First-principles data

| crystal | space group | system | theory | remark | result | experimental value |
|---|---|---|---|---|---|---|
| dipotassium dimolybdate (100) | P-1 | outermost layer O, subsurface O and O | r2SCAN meta-GGA | - | outer atoms move out from slab middle (O) 0.13 Å | - |
| Sr2Zn2Sb2O | P63/mmc | (10-11) surface, ending in half a plane of SrZn2 over O | r2SCAN meta-GGA | - | tensile surface stress averaged over directions -0.2 N/m | - |
| Al7 S10 (10-10) | R32 | outermost layer S (out of Al3S), subsurface a half layer of S, Al (out of AlS), AlS2, S, S (out of AlS), a half layer of S, 3 Al (out of Al3S) and S | r2SCAN meta-GGA | - | outer atoms move out from slab middle (S) 0.12 Å | - |
| Br6 Eu4 O1 (10-10) | P63mc | outermost layer Br, subsurface 2 Br | r²SCAN+rVV10 | - | surface energy 0.3 J/m² | - |
| Zn2SnSiP4 | I-4 | As on Si's site, in the growth that favours it most | r²SCAN with HSE06 band edges | - | formation energy with Fermi level in mid gap 1.17 eV | - |
| W2NiB2 | Immm | (011) surface, ending in half a plane of Ni over WB | r2SCAN meta-GGA | - | work function 4.7 eV | - |
| Cd4 S2 Se1 Te1 | I-42m | antisite sulfur on the tellurium sublattice, optimal growth conditions for forming the defect | r²SCAN+rVV10 with HSE06 band edges | - | formation energy with Fermi level in mid gap -0.10 eV | - |
| zinc-blende SiGe | - | complex of a vacancy on the silicon sublattice and a carbon-on-silicon substitution, alloy in an ordered configuration | HSE06 hybrid DFT | C_Si–v_Si(-2) can rearrange into a lower defect; C_Si–v_Si can rearrange into a lower defect; C_Si(0) can rearrange into a lower defect | binding energy (positive if they attract) (C_Si(0) + v_Si(-2) → C_Si–v_Si(-2)) 0.23 eV | - |
| tin(II) sulfide | P-1 | - | HSE06 hybrid DFT | - | calculated layer band gap 2.30 eV | - |
| PtSi3P2 | P1 | - | r2SCAN meta-GGA | - | energy of formation -0.5 eV per atom | - |
| P3 Tc2 (001) | C2/m | outermost layer TcP, subsurface P | r2SCAN meta-GGA | - | tensile surface stress averaged over directions 2.4 N/m | - |
| Al2 As1 Sb1 | P-4m2 | antisite antimony on the arsenic sublattice, optimal growth conditions for forming the defect | r²SCAN+rVV10 with HSE06 band edges | - | formation energy with Fermi level at valence band top (charge 0) -0.02 eV | - |
| Pr1 Rb1 Te4 (100) | P4/nbm | outermost layer 2 Te, subsurface RbPr, from the bulk band edges | HSE06 hybrid DFT | 4f levels left out | ionization potential 4.3 eV | - |
| rock-salt barium monoxide (210) | Fm-3m | outermost layer a half layer of BaO, subsurface BaO, from the bulk band edges | r2SCAN meta-GGA | - | ionization potential 3.1 eV | BaO (Fm-3m): ionisation energy 5 eV (photoemission threshold) |
| zircon-type hafnium orthosilicate | - | complex of a nitrogen-on-oxygen substitution and a boron-on-silicon substitution | HSE06 hybrid DFT | B_Si–N_O(+4) has rearranged away from the named sites | transition level above valence band (+4/+3) 1.11 eV; transition level below conduction band (+4/+3) 6.13 eV | - |
| zincite (zinc(II) oxide) | - | complex of a chlorine-on-oxygen substitution and a silver-on-zinc substitution | HSE06 hybrid DFT | - | transition level above valence band (+1/0) 0.74 eV; transition level below conduction band (+1/0) 1.79 eV | - |